Simulation summary

Task: estimate the DFT (PBEsol) result for Al5P2As3 (I-4m2) (at 3 GPa).
Answer: theoretical smallest direct gap 1.362 eV

Q: What does HSE06 hybrid DFT give for Mg4Hg2Te3S3 (P1)?
A: The average nearest-neighbor distance around S (CN = 4) is 2.530 Å.

Q: What does vdW-DF3-opt2 give for BiSbTe₂Cl₂ (No. 6)?
A: The average volume per atom is 32 Å^3/atom.

Task: estimate the PET-OMat-S (machine-learned potential) result for Au₂NiGa (No. 123) (with the lattice vectors of Ir₂NiGa) (remark: without LO-TO splitting).
Answer: top zone-centre optical mode 252 cm⁻¹

Q: What does PET-OMat-S (machine-learned potential) give for InAl4As4Sb (R3m) (on the lattice of InAl4P4Sb) (remark: without LO-TO splitting)?
A: The top zone-centre optical mode is 400 cm⁻¹.

Task: estimate the DFT (PBEsol) result for TaRu₅Si₄ (No. 123) ((110) in-plane biaxial strain of -1.5%) (remark: without LO-TO splitting).
Answer: top zone-centre optical mode 475 cm⁻¹

Q: What does HSE06 hybrid DFT give for LaSc₃S₄ (No. 221) ((001) in-plane biaxial strain of +1.5%) (remark: without LO-TO splitting)?
A: The top zone-centre optical mode is 391 cm⁻¹.

Task: estimate the EAM (force field) result for AgAuNi₁₀ (No. 12).
Answer: average volume per atom 12 Å^3/atom

Task: estimate the r2SCAN meta-GGA result for ordered In₀.₅Al₀.₅P (No. 115) ((100) biaxial strain, ε_∥ = +3%, ε_⊥ = 0).
Answer: total (electronic + ionic) dielectric constant 12

Task: estimate the r2SCAN+SOC result for Sc3YAl8 (P3m1).
Answer: electronic density of states near the Fermi level (within about 0.4 eV) 0.547 states/eV per atom

Task: estimate the HSE06+D3(BJ) result for AsOF (No. 33).
Answer: theoretical bandgap energy 5.4 eV

Task: estimate the r2SCAN-L result for SrMg2Sn2 (I4/mmm) (-1.2% uniaxial strain along [110]).
Answer: average volume per atom 28 Å^3/atom

Task: estimate the PET-OMat-S (machine-learned potential) result for rutile GeO₂ (No. 136) (ε_[110] = -1%, uniaxial).
Answer: ΔE vs. the undeformed cell 1.170 meV/atom and axial stress under uniaxial loading (tensile positive) -3.841 GPa

Q: What does r2SCAN meta-GGA give for Au8Al (I4/mmm)?
A: The ρ is 17.19 g/cm^3, the mean nearest-neighbour distance is 2.831 Å, the a-axis length is 8.681 Å, the unit cell dimension c is 4.108 Å and the average nearest-neighbor distance at the 12-coordinate Au site is 2.903 Å.

Task: estimate the r2SCAN meta-GGA result for BaMnSO (No. 11) (with the lattice vectors of BaCoSO).
Answer: frequency of the highest optical mode at Γ in the computed cell 645.9 cm⁻¹

Q: What does r2SCAN meta-GGA give for AlBP₂ (No. 115)?
A: The a-axis length is 3.487 Å, the unit cell dimension c is 5.210 Å, the ρ is 2.614 g/cm^3, the mean nearest-neighbour distance is 2.120 Å, the shortest B–neighbor distance in the first coordination shell is 2.056 Å and the maximum distance from B to its first-shell neighbors is 2.056 Å.

Task: estimate the DFT-LDA result for Zr₂IrCo₃ (No. 166) (remark: doubtful: it includes the strain energy of another functional's geometry).
Answer: heat of formation -0.5 eV/atom

Q: What does DFT (PBEsol) give for TiAgGa2 (P4/mmm) (on the lattice of ZrAgGa2) (remark: without LO-TO splitting)?
A: The top zone-centre optical mode is 206 cm⁻¹.

Task: estimate the DFT (PBEsol) result for Mg₃PdGa₂Al₃ (No. 189).
Answer: electronic density of states near the Fermi level (within about 0.2 eV) 0.342 states/eV per atom

Q: What does DFT (PBEsol) give for TiSn₂ (No. 140)?
A: The average volume per atom is 22 Å^3/atom.

Task: estimate the rMS-RPBEl result for Nb3W3Ge2Si (P-62m).
Answer: heat of formation -0.4 eV/atom

Q: What does r2SCANh give for Cs2HfBr5I (I4mm)?
A: The theoretical bandgap energy is 3.8 eV.

Task: estimate the DFT (PBEsol) result for TaV2MoO6 (R3) (at 7.5 GPa) (remark: doubtful: it relaxed to a cell whose proportions differ from the given one's by over 8%).
Answer: lowest zone-centre optic mode frequency (negative when imaginary) 154.1 cm⁻¹

Q: What does DFT (PBEsol) give for Y₂Rh₃Ge (No. 166)?
A: The heat of formation is -0.9 eV/atom.